DFT results

Crystal & Symmetry & System & Method & Remark & Isotropic hyperfine parameter a for ²⁷Al [MHz] & ²⁷Al anisotropic hyperfine constant b (A∥ = a + 2b) [MHz] \\
\hline
α-Al2O3 & R-3c, rhombohedral & substitutional chromium impurity at the aluminum site, charge -2, spin 5/2, about C3 symmetry, nucleus: Al with 6 O at 1.83 to 1.99 Å, 3.24 Å from the atom with the most spin, mean of 3 alike & PBEsol on HSE06 geometries & the isotropic part lacks core polarization & 2.71 & 0.58 \\
w-AlN & - & substitutional scandium impurity at the aluminum site neighboring a substitutional boron impurity at the aluminum site, charge -1, spin 1/2, about C1 symmetry, nucleus: Al with 4 N at 1.82 to 1.90 Å, 3.25 Å from the atom with the most spin & PBEsol on HSE06 geometries & the isotropic part lacks core polarization & 60.8 & 1.39 \\
cubic Y2O3 & Ia-3, cubic & substitutional aluminum impurity at the yttrium site neighboring a substitutional aluminum impurity at the yttrium site, charge -1, spin 1/2, on the Y site with 6 O at a mean 2.28 Å and the Y site with 6 O at a mean 2.28 Å, about C1 symmetry, nucleus: Al with 4 O at 1.82 to 1.86 Å, part of the defect, 3.26 Å from the atom with the most spin & PBEsol on HSE06 geometries & the isotropic part lacks core polarization & 44.2 & 0.59 \\
hexagonal La2O3 & P-3m1, trigonal & substitutional strontium impurity at the lanthanum site neighboring a substitutional aluminum impurity at the lanthanum site, charge 0, spin 1/2, about C1 symmetry, nucleus: Al with 4 O at 1.79 to 1.81 Å, part of the defect, 3.36 Å from the atom with the most spin & PBEsol on HSE06 geometries & a lower, rearranged state exists; the isotropic part lacks core polarization & -6.00 & 0.43 \\
ZrSiO4 & I41/amd & Al on Si's site, charge +1, spin 1, about C2 symmetry, nucleus: Al with 4 O at 1.68 to 1.79 Å, part of the defect, 1.79 Å from the atom with the most spin & PBEsol on HSE06 geometries & a lower, rearranged state exists; not a gapped ground state in this method; the isotropic part lacks core polarization & -16.0 & 0.45 \\